Computed values

molybdenum at the coincidence-lattice interface of iridium (111) with the titanium-terminated (111) face of TiN, one solute atom per 1.02 nm², matched at 16:13 surface cells, rotated by 13.9°, TiN strained by 0.8% and 0.8%
functional: r2SCAN
remark: this method missed its lab check; an idealized interface, with no sites tried inside the TiN; the conductor would break within itself first
Rice-Wang change in the work of separation per solute atom (negative if embrittling) (solute on the TiN fracture surface): 3.04 eV
change in the work of separation per area (solute on the TiN fracture surface): 0.48 J/m²

gaseous NbF5(NMe3), name: pentafluoro(trimethylamine)niobium
functional: PBE0-D3(BJ)//ωB97X-D3(BJ)
remark: not checked against measurements
vertical ionization energy: 10.93 eV
adiabatic ionization energy (the cation is in loosely held pieces): 8.47 eV
vertical electron affinity: 0.62 eV
adiabatic electron affinity: 1.31 eV
anion vertical detachment energy: 1.95 eV

a regular In-O bond near the interface of Al2O3 on cation-terminated In0.5Ga0.5As(001), 0.5 Å into the amorphous Al2O3 from interface 1, the upper cation-terminated (001) face of In0.5Ga0.5As against Al2O3, total charge 0, reaction: among the atoms of In-O + H2, a step that breaks As-In, As-In, Ga-O, In-O and H-H and forms In-O, In-O, Ga-H and O-H
functional: r2SCAN + transition-state theory with a kT/h prefactor
remark: one path at one site in one model; a more direct path may be much lower; not checked against measurements
log10 of the zero-point-corrected forward rate per second (at 125 °C): 6.6
log10 of the zero-point-corrected forward rate per second (at 400 °C): 9.4

Co substituting for Ru at the Σ7 (321)[-111] symmetric tilt grain boundary in CsCl-type RuAl, 1.0 solute atoms per nm²
functional: PBEsol + Landauer transport
remark: the same calculation in r2SCAN missed its lab check on pure metals' clean boundaries; what a magnetic solute adds depends strongly on the functional; the functionals differ on the solute's moment; may not be converged; its magnetic state is unsure
specific resistance of one spin channel alone (spin up): 1.92 fΩ m²
specific resistance of one spin channel alone (spin down): 1.92 fΩ m²

the reaction IrCl(CO)3* + H* → Ir(CO)3* + HCl* on Si-terminated IrSi(011) (axes b < a < c) precovered with 10.2 H per nm², 1.57 nm² cell
functional: rev-vdW-DF2
remark: this method missed its lab check on clean surfaces' barriers; the layer rearranges into a higher form than its reference, and a lower one may exist; only an estimate, as no saddle converged
activation barrier from the separately adsorbed reactants: 1.45 eV
energy of the transition state less that on the clean surface, both relative to the gas: 1.10 eV

O at the Σ11 (113)[1-10] symmetric tilt grain boundary in fcc Al, interstitial, 7.56 solute atoms per nm²
functional: LAK + Landauer transport
remark: the same calculation in r2SCAN missed its lab check on pure metals' clean boundaries; may not be converged
specific resistance added to the clean boundary's: 0.425 fΩ m²
specific resistance: 0.786 fΩ m²
mean electron reflection probability: 52.5 %
Landauer conductance per area: 0.6679 ×10¹⁵ S/m²

aluminum antimonide in F-43m, in tension along [100], other stresses relaxed
functional: RPBE
remark: the same calculation in r2SCAN missed its lab check
ideal tensile strength (first peak of the true stress): 13.6 GPa

monoclinic hafnia, defect pair of the O vacancy and Sc on the Hf site, on the O site with 3 Hf neighbours at a mean 2.08 Å, net spin 1 μB at charge +2 and 0 μB at charge +1
functional: HSE06
mass-weighted displacement ΔQ between the charge states (+2/+1): 3.13 amu^½ Å
largest displacement of an atom between the charge states (+2/+1): 0.25 Å

clean Mo(110), band of the antisymmetric deformation of CH3 bonded to Mo and Si (the higher in wavenumber of 2 such; 2 modes per cell) at the reacting site before the step F* + SiMe3* → SiMe3F (earlier: SiMe3F dissociates at its bond to F), 1.1 nm² cell
functional: r2SCAN+rVV10
remark: such values missed their lab check in r2SCAN+rVV10
harmonic wavenumber (intensity-weighted mean): 1456 cm-1
harmonic wavenumber with D in place of H: 1055 cm-1

amorphous oxide with a metal composition of In:Ga:Zn = 2:3:1, O atom (bonded to 1 In and 2 Ga at 1.84 to 2.16 Å), defect-free, quenched sample 6
functional: HSE06 on r2SCAN geometries
remark: such values missed their lab check; a learned potential made the glass
quadrupole coupling C_Q of ¹⁷O: 5.40 MHz

clean Rh(111), ordered monolayer of the phosphonic acid C11H25O4P (R-PO(OH)2 → RPO3H* + ½ H2, R = 11-hydroxyundecyl), 3.22 molecules per nm², 1 per cell
functional: optB88-vdW on rev-vdW-DF2 geometries
remark: not checked against measurements; noisy by about 0.05 eV
work function of the uncoated surface: 5.47 eV

SiO2 on Si3N4, Si dangling bond (backed by two N and one O) with added O (charge 0; spin moment 1 μB; at the interface; nearest its centre are O at 0.8 Å, Si at 0.8 Å and N at 2.1 Å) in a stack
functional: PBEsol on HSE06 geometries
remark: atoms' shifts narrowly missed their lab check; one small model of the interface; a lower structure may be missing
initial-state N 1s binding-energy shift caused by the defect (one atom 3.4 Å from the defect's centre): 0.03 eV
initial-state O 1s binding-energy shift caused by the defect (one atom 3.5 Å from the defect's centre): -0.30 eV
initial-state Si 2p binding-energy shift caused by the defect (one atom 3.8 Å from the defect's centre): -0.03 eV
initial-state N 1s binding-energy shift caused by the defect (one atom 4.2 Å from the defect's centre): 0.02 eV
initial-state O 1s binding-energy shift caused by the defect (one atom 4.3 Å from the defect's centre): -0.21 eV

hexagonal lanthana, defect pair of Sr on the La site and Hf on the La site, charge +1, spin 1/2, about C1 symmetry, nucleus: O with 1 O at 2.42 Å and 5 La at 2.66 to 2.81 Å, with the most spin
functional: HSE06
remark: a lower, rearranged state exists
net p spin on the atom (in its PAW sphere): 0.611 electrons

Ti(NMe2)4 adsorbed on fluorinated anatase TiO2(101), with 5.2 terminal F and 5.2 bridging F per nm², coverage 0.86 per nm², intact
functional: r2SCAN+rVV10
remark: not checked against measurements; the gap nearly closes, so it's sensitive to the cell and method
adsorption energy (negative if bound): -1.67 eV

SiHCl3 adsorbed on Ge(100)-(2×1) with one OH and one H per dimer, all OH on the same side of the row, coverage 0.78 per nm², reacted: split into SiOHCl3 (with OH from the surface, unbound) and H (on Ge), 1 Si-H bond opened
functional: ωB97M-V//r2SCAN+rVV10
remark: not checked against measurements; other products may be lower
reactive adsorption energy from the gas (negative if exothermic): -1.70 eV

the gas-phase dissociative ionization e⁻ + ScCp2Br → ScCp2⁺ + Br + 2 e⁻
functional: ωB97M-V//ωB97X-D3(BJ)
remark: not checked against measurements
thermochemical threshold energy at 0 K: 9.45 eV